[ωB97M-V//r2SCAN+rVV10] Si(110) slab with one H adsorbed on each Si atom of the top layer, reaction SiH3Me → SiH2Me* + H* (opening one of the surface's Si-Si bonds; SiH3Me = methylsilane), 1.25 nm² supercell (remark: r2SCAN+rVV10 missed its lab check on barriers): transition-state energy relative to the adsorbed state = 2.94 eV, transition-state energy referenced to the reactants at infinite separation = 2.69 eV
[HSE06-D3(BJ)//r2SCAN+rVV10] methylated amorphous SiO2 (a model of SiOCH), with 2.8 Si-CH3 and 1.4 OH per nm², carrying the product of O-H* + MoO2Br2 → O-MoO2Br* + HBr, reaction MoO2Br* + H2 → MoHOBr(OH)*, 1.45 nm² cell (remark: not checked against measurements; one patch of a glass that a learned potential made; the slab may have a lower form): transition-state energy relative to the adsorbed state = 1.62 eV, transition-state energy referenced to the reactants at infinite separation = 1.55 eV, adsorbed-product state energy with respect to the isolated reactants = 0.41 eV